First-principles data

Co3Pd2 (space group P4/mmm, no. 123) was studied in MACE-MPA-0 (machine-learned potential), where its Voigt–Reuss–Hill shear modulus equals 85.22 GPa, its VRH Young's modulus equals 220.3 GPa, its stiffness matrix element C11 equals 306.0 GPa, its stiffness matrix element C12 equals 67.40 GPa, its stiffness matrix element C13 equals 150.4 GPa and its stiffness matrix element C33 equals 248.2 GPa. Within PET-OMat-S (machine-learned potential), Hf2MnRu3 (space group R-3m) is found to have a Voigt–Reuss–Hill shear modulus of 57.79 GPa, a VRH Young's modulus of 157.6 GPa, a stiffness matrix element C11 of 284.2 GPa, a stiffness matrix element C12 of 171.3 GPa, a stiffness matrix element C13 of 134.2 GPa and a stiffness matrix element C33 of 288.4 GPa. Within PET-OMat-S (machine-learned potential), AlPt2Cu5 (space group C2/m, no. 12) is found to have a Voigt–Reuss–Hill shear modulus of 46.09 GPa, a VRH Young's modulus of 126.1 GPa, a ν_VRH of 0.368, a speed of sound (longitudinal, polycrystalline) of 4.356 km s⁻¹, a polycrystalline shear wave velocity of 1.993 km s⁻¹ and a Debye temperature (elastic) of 283.4 K. Within PET-OMAD-S (machine-learned potential), HfNb2Si2C5 (space group R3m) is found to have a Voigt–Reuss–Hill shear modulus of 64.99 GPa, a VRH Young's modulus of 174.5 GPa, a stiffness matrix element C11 of 301.5 GPa, a stiffness matrix element C12 of 113.0 GPa, a stiffness matrix element C13 of 126.0 GPa and a stiffness matrix element C33 of 332.2 GPa. Within PET-MAD-S 1.6 (machine-learned potential), TaIr3Mg2 (space group P4/mmm) (at 5 GPa) is found to have a Voigt–Reuss–Hill shear modulus of 48.60 GPa, a VRH Young's modulus of 133.3 GPa, a stiffness matrix element C11 of 200.6 GPa, a stiffness matrix element C12 of 196.2 GPa, a stiffness matrix element C13 of 118.1 GPa and a stiffness matrix element C33 of 289.4 GPa. Mg3GeO (space group Pm-3m, no. 221) was studied in MACE-MPA-0 (machine-learned potential), where its Voigt–Reuss–Hill shear modulus equals 46.46 GPa, its VRH Young's modulus equals 116.6 GPa, its stiffness matrix element C11 equals 135.4 GPa, its stiffness matrix element C12 equals 51.20 GPa, its stiffness matrix element C44 equals 49.61 GPa and its ν_VRH equals 0.255. Within MACE-MPA-0 (machine-learned potential), ordered Mg0.5Hg0.5S0.25Se0.75 (space group P3m1, no. 156) is found to have a Voigt–Reuss–Hill shear modulus of 14.77 GPa, a VRH Young's modulus of 39.70 GPa, a stiffness matrix element C11 of 63.01 GPa, a stiffness matrix element C12 of 35.43 GPa, a stiffness matrix element C13 of 28.32 GPa and a stiffness matrix element C33 of 70.96 GPa. Within PET-MAD-S 1.6 (machine-learned potential), ordered Hg0.25Zn0.75S0.5Se0.5 (space group Pmm2, no. 25) is found to have a Voigt–Reuss–Hill shear modulus of 25.56 GPa, a VRH Young's modulus of 67.55 GPa, a ν_VRH of 0.322, a speed of sound (longitudinal, polycrystalline) of 4.141 km s⁻¹, a polycrystalline shear wave velocity of 2.123 km s⁻¹ and a Debye temperature (elastic) of 250.2 K. Within GGA-PBEsol, Al5C3N (space group P63mc, no. 186) is found to have a Voigt–Reuss–Hill shear modulus of 112.9 GPa, a VRH Young's modulus of 277.4 GPa, a stiffness matrix element C11 of 334.8 GPa, a stiffness matrix element C12 of 120.6 GPa and a stiffness matrix element C13 of 61.33 GPa. Within PET-OMat-S (machine-learned potential), CrPt4NiP (space group P4/mmm, no. 123) is found to have a Voigt–Reuss–Hill shear modulus of 68.89 GPa, a VRH Young's modulus of 184.2 GPa, a stiffness matrix element C11 of 269.6 GPa, a stiffness matrix element C12 of 173.2 GPa, a stiffness matrix element C13 of 134.8 GPa and a stiffness matrix element C33 of 272.7 GPa. Ti2Mn2VNiAl2 (space group P-4m2) was studied in PET-OMat-S (machine-learned potential) (remark: doubtful: it relaxed to a cell whose proportions differ from the given one's by over 8%), where its Voigt–Reuss–Hill shear modulus equals 62.34 GPa, its VRH Young's modulus equals 159.3 GPa, its stiffness matrix element C11 equals 202.1 GPa, its stiffness matrix element C12 equals 69.42 GPa, its stiffness matrix element C13 equals 101.8 GPa and its stiffness matrix element C33 equals 134.8 GPa. BaMg5Cd2 (space group Immm) was studied in MACE-MPA-0 (machine-learned potential), where its Voigt–Reuss–Hill shear modulus equals 15.65 GPa, its VRH Young's modulus equals 39.72 GPa, its ν_VRH equals 0.269, its speed of sound (longitudinal, polycrystalline) equals 3.690 km s⁻¹, its polycrystalline shear wave velocity equals 2.074 km s⁻¹ and its Debye temperature (elastic) equals 227.3 K. Within PET-OMat-S (machine-learned potential), TiTaCo6 (space group Fm-3m) is found to have a Voigt–Reuss–Hill shear modulus of 105.1 GPa, a VRH Young's modulus of 270.1 GPa, a stiffness matrix element C11 of 285.9 GPa, a stiffness matrix element C12 of 171.7 GPa, a stiffness matrix element C44 of 157.9 GPa and a ν_VRH of 0.285. GaBr2 (space group C2/m) was studied in rev-vdW-DF2, where its Voigt–Reuss–Hill shear modulus equals 7.50 GPa, its VRH Young's modulus equals 18.85 GPa, its energy relative to the Cm phase equals 1.54 meV/atom and its ν_VRH equals 0.258. CsTlCu2Cl4 (space group I222, no. 23) was studied in PET-MAD-S 1.6+D3(BJ) (machine-learned potential), where its Voigt–Reuss–Hill shear modulus equals 5.25 GPa, its VRH Young's modulus equals 14.03 GPa, its ν_VRH equals 0.336, its speed of sound (longitudinal, polycrystalline) equals 2.216 km s⁻¹, its polycrystalline shear wave velocity equals 1.100 km s⁻¹ and its Debye temperature (elastic) equals 119.6 K. Within PET-OMat-S (machine-learned potential), ordered Zn0.2Mg0.8Se0.4Te0.6 (space group C2/m, no. 12) is found to have a Voigt–Reuss–Hill shear modulus of 28.45 GPa, a VRH Young's modulus of 65.98 GPa, a ν_VRH of 0.160, a speed of sound (longitudinal, polycrystalline) of 3.850 km s⁻¹, a polycrystalline shear wave velocity of 2.451 km s⁻¹ and a Debye temperature (elastic) of 275.6 K. Sr3In2O5Se (space group P4/mmm, no. 123) was studied in r²SCAN, where its Voigt–Reuss–Hill shear modulus equals 30.20 GPa, its VRH Young's modulus equals 81.24 GPa, its stiffness matrix element C11 equals 162.1 GPa, its stiffness matrix element C12 equals 111.2 GPa and its stiffness matrix element C13 equals 48.74 GPa. Within MACE-MPA-0+D3(BJ) (machine-learned potential), NaLi2Rh3O6 (space group R-3, no. 148) is found to have a Voigt–Reuss–Hill shear modulus of 43.56 GPa, a VRH Young's modulus of 115.1 GPa, a stiffness matrix element C11 of 198.2 GPa, a stiffness matrix element C12 of 84.84 GPa, a stiffness matrix element C13 of 44.32 GPa and a stiffness matrix element C33 of 221.9 GPa. Within PET-OMAD-S (machine-learned potential), GaSbAl4N2P4 (space group Cm, no. 8) is found to have a Voigt–Reuss–Hill shear modulus of 42.80 GPa, a VRH Young's modulus of 111.1 GPa, a ν_VRH of 0.297, a speed of sound (longitudinal, polycrystalline) of 6.488 km s⁻¹, a polycrystalline shear wave velocity of 3.483 km s⁻¹ and a Debye temperature (elastic) of 444.3 K. La4InSbSe2 (space group P2/m, no. 10) was studied in SevenNet-l3i5 (machine-learned potential), where its Voigt–Reuss–Hill shear modulus equals 23.72 GPa, its VRH Young's modulus equals 62.16 GPa, its ν_VRH equals 0.310, its speed of sound (longitudinal, polycrystalline) equals 3.741 km s⁻¹, its polycrystalline shear wave velocity equals 1.961 km s⁻¹ and its Debye temperature (elastic) equals 205.7 K. Within PET-MAD-S 1.6 (machine-learned potential), CdSr4O5 (space group C2/m) is found to have a Voigt–Reuss–Hill shear modulus of 50.21 GPa, a VRH Young's modulus of 128.0 GPa, a ν_VRH of 0.274, a speed of sound (longitudinal, polycrystalline) of 5.397 km s⁻¹, a polycrystalline shear wave velocity of 3.010 km s⁻¹ and a Debye temperature (elastic) of 393.8 K. Within MACE-MPA-0 (machine-learned potential), CdB2GeO6 (space group R-3, no. 148) is found to have a Voigt–Reuss–Hill shear modulus of 67.63 GPa, a VRH Young's modulus of 174.0 GPa, a stiffness matrix element C11 of 326.0 GPa, a stiffness matrix element C12 of 110.3 GPa, a stiffness matrix element C13 of 77.86 GPa and a stiffness matrix element C33 of 146.3 GPa. Zr10CrW (space group P-1, no. 2) was studied in PET-OMat-S (machine-learned potential), where its Voigt–Reuss–Hill shear modulus equals 23.56 GPa, its VRH Young's modulus equals 64.69 GPa, its ν_VRH equals 0.373, its speed of sound (longitudinal, polycrystalline) equals 3.970 km s⁻¹, its polycrystalline shear wave velocity equals 1.788 km s⁻¹ and its Debye temperature (elastic) equals 215.7 K. Within SevenNet-l3i5 (machine-learned potential), TiSiO4 (space group Cmmm) is found to have a Voigt–Reuss–Hill shear modulus of 134.2 GPa, a VRH Young's modulus of 335.3 GPa, a ν_VRH of 0.249, a speed of sound (longitudinal, polycrystalline) of 9.835 km s⁻¹, a polycrystalline shear wave velocity of 5.688 km s⁻¹ and a Debye temperature (elastic) of 892.8 K. Within PET-MAD-S 1.6 (machine-learned potential), Ag3ScGa2Se6 (space group I-4) is found to have a Voigt–Reuss–Hill shear modulus of 12.65 GPa, a VRH Young's modulus of 35.11 GPa, a stiffness matrix element C11 of 64.31 GPa, a stiffness matrix element C12 of 47.51 GPa, a stiffness matrix element C13 of 46.23 GPa and a stiffness matrix element C33 of 61.15 GPa. Within PET-OMat-S (machine-learned potential), LuMoO4 (space group C2/c, no. 15) is found to have a Voigt–Reuss–Hill shear modulus of 72.53 GPa, a VRH Young's modulus of 188.8 GPa, a ν_VRH of 0.301, a speed of sound (longitudinal, polycrystalline) of 5.718 km s⁻¹, a polycrystalline shear wave velocity of 3.049 km s⁻¹ and a Debye temperature (elastic) of 444.4 K. Sc5In4Sn (space group P4/mmm, no. 123) was studied in PET-OMAD-S (machine-learned potential), where its Voigt–Reuss–Hill shear modulus equals 36.78 GPa, its VRH Young's modulus equals 93.78 GPa, its stiffness matrix element C11 equals 107.4 GPa, its stiffness matrix element C12 equals 39.40 GPa, its stiffness matrix element C13 equals 56.94 GPa and its stiffness matrix element C33 equals 105.7 GPa. Within PET-OMAD-S (machine-learned potential), Pt5Si3 (space group Pbam, no. 55) is found to have a Voigt–Reuss–Hill shear modulus of 34.19 GPa, a VRH Young's modulus of 97.03 GPa, a ν_VRH of 0.419, a speed of sound (longitudinal, polycrystalline) of 4.066 km s⁻¹, a polycrystalline shear wave velocity of 1.519 km s⁻¹ and a Debye temperature (elastic) of 208.8 K. Within MACE-MPA-0 (machine-learned potential), RuCu4Al2 (space group I4mm, no. 107) is found to have a Voigt–Reuss–Hill shear modulus of 11.52 GPa, a VRH Young's modulus of 33.58 GPa, a stiffness matrix element C11 of 168.2 GPa, a stiffness matrix element C12 of 99.59 GPa, a stiffness matrix element C13 of 124.1 GPa and a stiffness matrix element C33 of 153.5 GPa. Within PET-OMat-S (machine-learned potential), W2Zr3C5 (space group R-3m, no. 166) is found to have a Voigt–Reuss–Hill shear modulus of 163.1 GPa, a VRH Young's modulus of 405.3 GPa, a stiffness matrix element C11 of 464.2 GPa, a stiffness matrix element C12 of 164.0 GPa, a stiffness matrix element C13 of 164.8 GPa and a stiffness matrix element C33 of 448.3 GPa. NaHSe (space group P21/m, no. 11) was studied in r²SCAN, where its Voigt–Reuss–Hill shear modulus equals 9.25 GPa, its VRH Young's modulus equals 24.03 GPa, its ν_VRH equals 0.299, its speed of sound (longitudinal, polycrystalline) equals 3.306 km s⁻¹ and its polycrystalline shear wave velocity equals 1.771 km s⁻¹. Sr2ZrSnO6 (space group P21/c, no. 14) was studied in rigid-ion Morse (force field), where its Voigt–Reuss–Hill shear modulus equals 85.34 GPa, its VRH Young's modulus equals 215.8 GPa, its ν_VRH equals 0.264, its speed of sound (longitudinal, polycrystalline) equals 6.756 km s⁻¹, its polycrystalline shear wave velocity equals 3.825 km s⁻¹ and its Debye temperature (elastic) equals 529.3 K.